Computed values

When the band of the symmetric Si-C stretch of CH3 bonded to Si (one mode per cell) at the reacting site after the step O-H* + SiMe3(NMe2) → O-SiMe3* + HNMe2 on trimethylsilylated α-cristobalite SiO2(101) (2.4 OSiMe3/nm², 2.4 OH/nm²) (1.6 nm² surface cell) is calculated with PBEsol (remark: not checked against measurements; one of several forms of this termination; the product may have lower forms; less sure, as it couples to atoms that were held; rough, from few k-points), the infrared intensity (per cell, summed over both in-plane directions) is 2.3 km/mol.